SiO₂/Si₃N₄, O vacancy (charge -2; 0.4 Å into the amorphous SiO2 from the interface; nearest its centre are Si at 1.3 Å, Si at 1.4 Å and O at 2.2 Å) in a stack by PBEsol on HSE06 geometries (remark: atoms' shifts narrowly missed their lab check; one small model of the interface; the carrier is trapped on other atoms nearby) -> defect-induced initial-state Si 2p core-level shift for one atom 1.3 Å from the defect center -1.60 eV, defect-induced initial-state Si 2p core-level shift for one atom 1.4 Å from the defect center -1.60 eV, defect-induced initial-state O 1s core-level shift for one atom 2.2 Å from the defect center -1.03 eV, defect-induced initial-state O 1s core-level shift for one atom 2.4 Å from the defect center -1.60 eV, defect-induced initial-state O 1s core-level shift for one atom 2.5 Å from the defect center -1.11 eV, defect-induced initial-state O 1s core-level shift for one atom 2.6 Å from the defect center -1.48 eV
SiO₂-on-silicon system with (001) substrate orientation, Si dangling bond (backed by three Si, a model of the Pb1 centre) with Sb in place of the Si (charge 0; 0.3 Å into the Si from the interface; nearest its centre are Sb at 0.0 Å, Si at 2.6 Å and Si at 2.6 Å) in a stack by PBEsol on HSE06 geometries (remark: atoms' shifts narrowly missed their lab check; one small model of the interface) -> defect-induced initial-state Si 2p core-level shift for one atom 3.7 Å from the defect center 0.02 eV, defect-induced initial-state Si 2p core-level shift for one atom 3.9 Å from the defect center -0.03 eV, defect-induced Si 2p BE shift without final-state effects (mean of 3 atoms 4.0 Å from the defect center) 0.00 eV, defect-induced O 1s BE shift without final-state effects (mean of 2 atoms 4.0 Å from the defect center) -0.01 eV
HfO2/SiO2 on Si(001), Si dangling bond (backed by two Si and one O) (charge 0; spin moment 1 μB; 0.6 Å into the Si from the Si/SiO2 interface at the channel's upper face; nearest its centre are Si at 0.0 Å, O at 1.7 Å and Si at 2.3 Å) in a stack by PBEsol on HSE06 geometries (remark: atoms' shifts narrowly missed their lab check; one small model of the interface) -> defect-induced initial-state Si 2p core-level shift for one atom 4.0 Å from the defect center 0.01 eV